a-InZnO (In:Zn = 1:3), Zn atom (bonded to 4 O; to 3 O without the defect; 2.41 Å from the defect) at interstitial H (charge -1; as a hydroxyl; nearest metals Zn at 2.4 Å, Zn at 2.4 Å, Zn at 2.7 Å, Zn at 2.8 Å and Zn at 2.9 Å); r2SCAN (remark: such values missed their lab check; a learned potential made the glass; it may ionize in a larger cell; metals trap two of the electrons, and in HSE06 such forms are almost never as stable as charge +1; includes a lasting rearrangement of the glass); C_Q (e²qQ/h) of ⁶⁷Zn: 28.5 MHz; quadrupolar asymmetry parameter ηQ: 0.40
amorphous In-Zn oxide (In:Zn = 1:5), Zn atom (bonded to 4 O at 1.93 to 2.12 Å), defect-free, quenched sample 4; r2SCAN with semicore states (remark: such values missed their lab check; a learned potential made the glass); C_Q (e²qQ/h) of ⁶⁷Zn: 21.9 MHz
amorphous oxide with a metal composition of In:Ga:Zn = 2:1:3, Zn atom (bonded to 4 O; 3.52 Å from the defect) at interstitial H (charge -1; as H on metal; nearest metals Zn at 1.6 Å, In at 1.9 Å, In at 3.1 Å, In at 3.3 Å and Zn at 3.5 Å); HSE06 on r2SCAN geometries (remark: such values missed their lab check; a learned potential made the glass; usually not the lowest form at this charge); C_Q (e²qQ/h) of ⁶⁷Zn: 21.3 MHz
a-GaZnO (Ga:Zn = 1:5), Zn atom (with a share of the trapped electrons; neighbours O at 1.96, 2.05 and 2.19 Å; nearest metal Zn at 2.64 Å; 1.65 Å from the defect) at an O vacancy (charge 0; the missing O was bonded to 4 Zn; nearest metals Zn at 1.6 Å, Zn at 1.7 Å, Zn at 1.7 Å, Zn at 2.0 Å and Zn at 3.1 Å); HSE06 on r2SCAN geometries (remark: such values missed their lab check; a learned potential made the glass); C_Q (e²qQ/h) of ⁶⁷Zn: 19.9 MHz; quadrupolar asymmetry parameter ηQ: 0.72
a-InZnO (In:Zn = 1:2), Zn atom (bonded to 4 O; 2.35 Å from the defect) at interstitial H (charge -1; as a hydroxyl; nearest metals Zn at 2.2 Å, Zn at 2.4 Å, Zn at 2.5 Å, In at 2.7 Å and In at 2.7 Å); LAK on r2SCAN geometries (remark: such values missed their lab check; a learned potential made the glass; metals trap two of the electrons, and in HSE06 such forms are almost never as stable as charge +1; includes a lasting rearrangement of the glass); C_Q (e²qQ/h) of ⁶⁷Zn: -10.3 MHz
a-GaZnO (Ga:Zn = 1:2), Zn atom (bonded to 4 O; 3.88 Å from the defect) at interstitial H (charge -1; as H on metal; nearest metals Ga at 1.6 Å, Zn at 2.9 Å, Zn at 3.1 Å, Ga at 3.2 Å and Zn at 3.4 Å); r2SCAN (remark: such values missed their lab check; a learned potential made the glass; usually not the lowest form at this charge); C_Q (e²qQ/h) of ⁶⁷Zn: 17.6 MHz; quadrupolar asymmetry parameter ηQ: 0.80